Simulation summary

## YB4(001) on an AgScO2(01-12) substrate
r2SCAN+rVV10 results
shortest interatomic distance across the interface: 2.20 Å
interfacial dipole: -0.587 eV